{"compound": "the aqueous cleavage of the Cd-Se bond of Cd(OH)(H2O)2-SeH (a cluster model of CdSe) by water", "system": "3 further explicit waters, in pure water, hydrolysis", "method": "ωB97M-V/SMD//B3LYP-D4", "remark": "this method missed its lab check; the change with temperature is unreliable; the metal has fewer neighbors than in many solids, so may react far more easily than its film; the metal may hold too few waters; ωB97M-V's barriers on metals are below measured ones", "Gibbs free energy barrier at 80 °C (largest rise from the reactants or any preceding minimum) [kJ mol⁻¹]": 60.2, "lg(k/s⁻¹) per bond from Eyring theory in pure H2O at 80 °C": 4.0, "Gibbs free energy barrier at 160 °C (largest rise from the reactants or any preceding minimum) [kJ mol⁻¹]": 75.2, "lg(k/s⁻¹) per bond from Eyring theory in pure H2O at 160 °C": 3.9}
{"compound": "wurtzite GaN", "system": "beryllium–beryllium complex (BeGa–BeGa), lowest formation energy configuration for each q", "method": "HSE06", "remark": "the pair may not be bound; not checked against measurements", "formation energy relative to the unstrained crystal at -1.5% hydrostatic volume strain, charge -2, Fermi energy at the valence band edge [meV]": -251, "formation energy relative to the unstrained crystal at +1.5% hydrostatic volume strain, charge -2, Fermi energy at the valence band edge [meV]": 231, "strain-induced shift in formation energy under -2% in-plane biaxial strain on (001), q = -2, EF = E_VBM [meV]": -683, "strain-induced shift in formation energy under +2% in-plane biaxial strain on (001), q = -2, EF = E_VBM [meV]": 279, "strain-induced shift in formation energy for the lowest-energy defect orientation, uniaxial stress along [100], -1% strain, q = -2, EF = E_VBM [meV]": -185, "strain-induced shift in formation energy for the lowest-energy defect orientation, uniaxial stress along [100], +1% strain, q = -2, EF = E_VBM [meV]": 25}
{"compound": "initially bare rutile SnO2(110), after replacing 7.0 O per nm² by S", "system": "reaction O(surface) + H2S(g) → S(surface) + H2O(g), surface unit cell of 1.29 nm²", "method": "HSE06//r²SCAN+rVV10", "remark": "not checked against measurements; sensitive to the slab's thickness", "average reaction energy from zero to this coverage [eV]": -0.44, "coverage-averaged reaction energy, 4.7 nm⁻² → this coverage [eV]": -0.24}
{"compound": "α-cristobalite SiO2(101) with 4.9 single silanols per nm²", "system": "reaction O-MoCl4* + H2O2 → O-MoCl3(OOH)* + HCl (co-reactant's ligand exchange; following O-H* + MoCl5 → O-MoCl4* + HCl; the grafted Mo is bonded to one O of the surface), 1.63 nm² cell", "method": "rev-vdW-DF2//r²SCAN+rVV10", "remark": "r2SCAN+rVV10 missed its lab check on barriers; a lower path may exist; the saddle may be that of another motion", "activation barrier relative to the adsorbed state [eV]": 0.78, "saddle-point energy relative to the separated reactants [eV]": -0.23}
{"compound": "rupture of the Zr–O linkage of Zr(OH)3–OSi(OH)3 (a molecular model of zirconium silicate) on reaction with HCl in water", "system": "pathway with the new ligand coordinating to the metal first, 3 additional explicit waters, preformed etchant complex at 1 mol/L", "method": "PBE0-D3(BJ)/SMD//B3LYP-D4", "remark": "this method missed its lab check; includes the metal's uptake of water; the metal may hold too few waters; forms with a further bridge, which can be much lower, were left out", "Gibbs free energy change from the isolated reactants to the second transition state (involving 2 H transfers) at 25 °C [kJ mol⁻¹]": -26.0}
{"compound": "surface reaction CH2CHC* → CHCHC* + H* over η2-CuAl(001) (Al/Cu termination, b < c < a setting)", "method": "harmonic transition-state theory on optB88-vdW//rev-vdW-DF2", "remark": "the same calculation in rev-vdW-DF2 missed its lab check on barriers", "base-10 logarithm of the forward reaction rate constant in s⁻¹ at 200 °C": -1.4, "base-10 logarithm of the forward reaction rate constant in s⁻¹ at 300 °C": 1.1, "base-10 logarithm of the forward reaction rate constant in s⁻¹ at 400 °C": 2.9, "log₁₀(k_−1/s⁻¹), reverse step, per site with θ = 1 for each reacting adsorbate, T = 300 °C": 4.4}
{"compound": "α-Al2O3", "system": "substitutional platinum on the aluminum site (PtAl), spin state with total moment 1 μB for defect charge -2 and 0 μB for defect charge -3", "method": "HISS", "remark": "one charge is never the lowest (negative U); such values missed their lab check", "photoluminescence linewidth at 0 K for recombination of a valence-band hole with the defect in charge state -3 [eV]": 0.60}
{"compound": "amorphous Ta2O5 with 4.7 OH per nm²", "system": "reaction O-AlMe2* + H2O → O-AlMe(OH)* + CH4 (co-reactant's ligand exchange; following O-H* + AlMe3 → O-AlMe2* + CH4; the grafted Al is bonded to one O and one OH of the surface), 1.27 nm² cell", "method": "transition-state theory on RPBE//r²SCAN+rVV10", "remark": "r2SCAN+rVV10 missed its lab check on barriers; a lower path may exist; one patch of a glass that a learned potential made", "log10 of the first-order rate constant in s⁻¹ for barrier crossing from the adsorbed state at 300 °C": 4.1}
{"compound": "gaseous SbH2(OSiMe3)", "system": "name: dihydrido(trimethylsiloxo)antimony", "method": "ωB97M-V without VV10//ωB97X-D3(BJ)", "permanent electric dipole moment [D]": 0.92}
{"compound": "Cl on O's site in amorphous In2O3", "system": "at an O site originally bonded to In at 2.09 Å, In at 2.14 Å, In at 2.21 Å, In at 2.27 Å", "method": "HSE06", "remark": "a learned potential made the glass; not checked against measurements; one site in one model; a lower form of another sort isn't counted", "Fermi level, counted upwards from the conduction band minimum, at which the ion takes two electrons and parts into a neutral O vacancy and a distant ion (charge +1) [eV]": 0.64}
{"compound": "non-crystalline GeSe2", "system": "reaction Se-Se + HBr → Se-Br + H-Se of one molecule with one Se-Se bond, at a representative 2.35 Å bond whose attacked Se binds 1 Se and 1 Ge and whose leaving Se binds 1 Se and 1 Ge at 91° to the bond", "method": "r²SCAN on r²SCAN+rVV10 geometries", "remark": "the same calculation in r2SCAN+rVV10 missed its lab check on reaction energies; a learned potential made the glass; includes a lasting rearrangement of the glass", "overall reaction energy from the free gas molecule and guest-free glass to the product (negative if downhill) [eV]": 0.47}
{"compound": "amorphous In-Ga-Zn oxide (In:Ga:Zn = 3:2:1)", "system": "In atom (with a share of the trapped electrons; neighbours O at 2.14, 2.19, 2.20 and 2.29 Å; nearest metal Ga at 2.58 Å; 1.57 Å from the defect) at an O vacancy (charge 0; the missing O was bonded to 1 In, 2 Ga and 1 Zn; nearest metals In at 1.6 Å, Ga at 1.6 Å, Ga at 2.7 Å, Zn at 3.1 Å and Ga at 3.2 Å)", "method": "LAK ΔSCF on r²SCAN geometries", "remark": "not checked against measurements; a learned potential made the glass; the structure isn't a minimum in HSE06", "In 3d XPS binding energy shift vs. the mean over In atoms in the defect-free film [eV]": -0.41}
{"compound": "amorphous In-Ga-Zn-O (In:Ga:Zn = 1:3:6)", "system": "O atom (bonded to 2 Ga and 1 Zn; 3.21 Å from the defect) at an O vacancy with one H 3.7 Å away (charge -1; as H on metal; the missing O was bonded to 1 Ga and 3 Zn; the metals nearest to the vacant site are Ga at 1.3 Å, Ga at 1.7 Å, Zn at 2.3 Å, Zn at 3.3 Å and Zn at 3.4 Å)", "method": "r2SCAN", "remark": "such values missed their lab check; a learned potential made the glass; metals trap two of the electrons, and in HSE06 such forms are almost never as stable as charge +1", "¹⁷O quadrupolar coupling constant C_Q [MHz]": 4.40, "EFG tensor asymmetry": 0.78}
{"compound": "an As dangling bond (backed by two Ga) near the interface of Al2O3 on As-terminated GaAs(001)", "system": "0.7 Å into the GaAs from interface 1, the upper As-terminated (001) face of GaAs against Al2O3, total charge 0, reaction: among the atoms of As-H + HF, a step that breaks As-H and F-H and forms As-As and H-H", "method": "RPBE", "remark": "one path at one site in one model; the start was held apart, and is no minimum; not checked against measurements", "initial-state energy relative to the isolated neutral passivated site and gas-phase HF [eV]": 0.43}
{"compound": "bare β-Ga2O3(010)", "system": "Cl atom (in Cl3Zr; bonded to Zr) of reacted ZrCl4 (split into Cl3Zr (on Ga and O) and Cl (on Ga)), coverage 0.73 per nm²", "method": "PBEsol ΔSCF on r²SCAN+rVV10 geometries", "remark": "not checked against measurements; the surface is metastable, as it has a lower form; other products may be lower", "chemical shift ΔEb of the chlorine 2p3/2 binding energy relative to chlorine bonded to zirconium in ZrCl4 vapour [eV]": -2.29}
{"compound": "RuF5* → RuF4* + F* over Al-terminated RuAl(100) in the presence of 5.6 CH3 per nm²", "system": "1.07 nm² surface supercell", "method": "rev-vdW-DF2", "remark": "this method puts whole depositions too far uphill; the layer rearranges into a higher form than its reference, and a lower one may exist", "ΔE_rxn (species adsorbed separately) [eV]": -1.60}
{"compound": "MoOCl4 adsorbed on a silicon-terminated Mo3Si(110) slab precovered with 17.7 molybdenum atoms per nm²", "system": "1.35 nm² surface supercell", "method": "rev-vdW-DF2", "remark": "an adsorbed state may be short-lived; it may split as it lands", "q_Bader(ads) [e]": -2.22, "change in surface work function after adsorption [eV]": 0.87, "ω_max of the adsorbate (harmonic) [cm-1]": 491}
{"compound": "monoclinic ZrO2", "system": "substitutional ruthenium on the zirconium site (RuZr), charge 0, spin 1, about C1 symmetry, nucleus: Zr with 7 O at 2.06 to 2.30 Å, 3.34 Å from the atom with the most spin", "method": "HSE06", "remark": "hardly checked against measurements for such a metal; the isotropic part lacks core polarization", "axial hyperfine parameter b of ⁹¹Zr (defined by A∥ = a + 2b) [MHz]": -0.73}
{"compound": "amorphous indium-gallium oxide (1:5 In:Ga)", "system": "O atom (bonded to 1 In and 2 Ga; 2.34 Å from the defect) at an O vacancy (charge +2; the missing O was bonded to 1 In and 2 Ga; nearest metals Ga at 2.4 Å, Ga at 2.6 Å, In at 2.6 Å, In at 3.0 Å and Ga at 3.1 Å)", "method": "r2SCAN", "remark": "not checked against measurements; a learned potential made the glass; includes a lasting rearrangement of the glass; without the cell's charged background, about 0.2 eV higher per unit of positive charge; with the core hole its sign may differ", "initial-state O 1s core-level binding energy shift relative to the O average in the defect-free film [eV]": 0.61, "initial-state contribution to the O 1s binding energy shift, referenced to the same atom with no defect present [eV]": 0.62}
{"compound": "monoclinic (P21/c) Hf0.5Zr0.5O2 with Sc on 3.12% of the cation sites and F on 1.56% of the anion sites", "system": "stress-free, one quasi-random Zr16Hf15ScO63F cell", "method": "PBEsol", "remark": "not checked against measurements", "shortest axis of the pseudocubic unit cell [Å]": 5.115, "intermediate pseudocubic lattice constant [Å]": 5.190, "longest cell edge in the pseudocubic setting [Å]": 5.285}
{"compound": "amorphous In-Ga-Zn oxide (In:Ga:Zn = 1:4:1)", "system": "O atom (bonded to 2 Ga and 1 Zn; 3.99 Å from the defect) at interstitial H (charge -1; as a hydroxyl; nearest metals Ga at 2.3 Å, Ga at 2.5 Å, Ga at 2.5 Å, Ga at 2.6 Å and Ga at 2.7 Å)", "method": "r2SCAN", "remark": "such values missed their lab check; a learned potential made the glass; it may ionize in a larger cell; metals trap two of the electrons, and in HSE06 such forms are almost never as stable as charge +1", "¹⁷O quadrupolar coupling constant C_Q [MHz]": 4.71, "EFG tensor asymmetry": 0.32}
{"compound": "atomic N on CH2CHCH2-precovered Ru(0001) (2.9 CH2CHCH2/nm²)", "system": "1.02 nm² surface supercell", "method": "rev-vdW-DF2", "remark": "this method missed its lab check on clean surfaces", "formation energy relative to NH3(g) and H2(g) [eV]": -0.36, "ΔE_ads relative to the clean surface (positive = weaker adsorption) [eV]": 0.01}
{"compound": "amorphous indium-zinc oxide (5:1 In:Zn)", "system": "O atom (bonded to 4 In; 2.97 Å from the defect) at an O vacancy holding one H (charge -1; as H on metal; the missing O was bonded to 3 In; nearest metals In at 1.7 Å, In at 1.9 Å, In at 2.3 Å, Zn at 3.0 Å and In at 3.8 Å)", "method": "r2SCAN", "remark": "such values missed their lab check; a learned potential made the glass; it may ionize in a larger cell; metals trap two of the electrons, and in HSE06 such forms are almost never as stable as charge +1", "¹⁷O quadrupolar coupling constant C_Q [MHz]": 2.45, "EFG tensor asymmetry": 0.84}
{"compound": "α-quartz germanium oxide", "system": "Ce substituting for Ge", "method": "HSE06", "remark": "a charge may not be stable; not checked against measurements", "zero-phonon transition energy for electron capture by the q = +1 defect [eV]": 4.59, "structural relaxation energy after a defect of charge +1 captures an electron [eV]": 2.12, "average vibrational quantum for electron capture by a centre of charge +1 [meV]": 44, "classical nonradiative multiphonon (NMP) barrier for electron capture in charge state +1 [eV]": 0.72, "emission peak energy for radiative electron capture in charge state +1 [eV]": 2.47, "photoluminescence linewidth at room temperature for recombination of a conduction-band electron with the defect in charge state +1 [eV]": 0.87}